Simulation summary

tetragonal lanthanum aluminum germanide (LaAlGe) in I41md, #109
functional: r²SCAN
interband ε2 (0.5 eV): 84
interband ε2 (0.75 eV): 45
interband ε2 (1 eV): 30
interband ε2 (1.25 eV): 29
interband ε2 (1.5 eV): 23
interband ε2 (2 eV): 14

triclinic Mg3ZnGa in P1, #1
functional: r²SCAN
interband ε2 (0.5 eV): 161
interband ε2 (0.75 eV): 107
interband ε2 (1 eV): 78
interband ε2 (1.25 eV): 60
interband ε2 (1.5 eV): 48
interband ε2 (2 eV): 23

monoclinic Ca2Au2Al in C2/m, #12
functional: r²SCAN
interband ε2 (0.5 eV): 92
interband ε2 (0.75 eV): 53
interband ε2 (1 eV): 32
interband ε2 (1.25 eV): 22
interband ε2 (1.5 eV): 19
interband ε2 (2 eV): 12

Ba2Pd2Al in Fdd2
functional: r²SCAN
interband ε2 (3 eV): 8.3
interband ε2 (5 eV): 5.4

hexagonal LiLaGe in P-62m, #189
functional: r²SCAN
interband ε2 (3 eV): 14
interband ε2 (5 eV): 5.5

tetragonal MoFe2Ni9 in P4/mmm, #123
functional: r²SCAN
interband ε2 (0.5 eV): 78
interband ε2 (0.75 eV): 74
interband ε2 (1 eV): 66
interband ε2 (1.25 eV): 61
interband ε2 (1.5 eV): 54
interband ε2 (2 eV): 38

Cr2TeSe2 in Immm
functional: r²SCAN
interband ε2 (0.5 eV): 18
interband ε2 (0.75 eV): 14
interband ε2 (1 eV): 14
interband ε2 (1.25 eV): 13
interband ε2 (1.5 eV): 12
interband ε2 (2 eV): 10

hexagonal Ti2RhAl3 in P63/mmc, #194
functional: r²SCAN
interband ε2 (3 eV): 11
interband ε2 (5 eV): 11